Calculated properties

| crystal | space group | theory | remark | largest principal effective mass of holes [m_e] |
|---|---|---|---|---|
| Y3InSb4O16 | P2/c | a calculation of effective masses (r2SCAN on HSE06's structure, without spin-orbit coupling) | or more | 50 |